Task: estimate the r2SCAN+rVV10 result for Y4In2O (I4/mmm).
Answer: V/N 25 Å^3/atom